{"compound": "defect complex of an oxygen vacancy and an added sulfur atom near the a-HfO2/a-In2O3 heterointerface", "system": "in the amorphous HfO2, 1.0 Å away from interface 1", "method": "HISS", "remark": "one site in one model; a metastable level in HSE06; its depth differs with its charge; the same calculation in HSE06 missed its lab check", "(+4/+3) charge transition level above the VBM of amorphous In2O3 [eV]": 2.10, "(+3/+2) charge transition level above the VBM of amorphous In2O3 [eV]": 0.85}
{"compound": "fluorinated (111)-oriented slab of bixbyite In2O3 with 3.4 × 10¹⁴ fluorine atoms per cm²", "system": "reaction In(CH3COO)2* + F* → In vacancy + InF(CH3COO)2(g) at a top In atom (originally bonded to 3 O and 3 F), surface area of 1.78 nm² per cell", "method": "r2SCAN+rVV10", "remark": "not checked against measurements; a state may be metastable", "desorption energy of the volatile etch product [eV]": 5.75}
{"compound": "freestanding ZrO2 membrane with (101) faces and 8 cation layers, derived from the polar oIII polymorph (Pca2_1)", "system": "bulk P ∥ c, 1×2 cell, 3 × [F⁻(ads) on the +P face, substitutional F_O on the −P face] per 74 Å² cell", "method": "PBEsol on r2SCAN+rVV10 geometries", "remark": "not checked against measurements; includes the effect of the field from its faces' net charge; the bare film is only metastable", "reaction energy per pair of surface charges added to the bare film, consuming HF and releasing H2O (negative = favorable) [eV]": -3.196}
{"compound": "Mo diffusion along the coincidence interface of Rh(111) with Ti-terminated TiN(111)", "system": "matched at 16:13 surface cells, rotated by 13.9°, TiN strained by -0.4% and -0.4%", "method": "r2SCAN", "remark": "this method missed its lab check; an idealized interface", "E(substitutional Mo) − E(most stable Mo state there) [eV]": 0.00}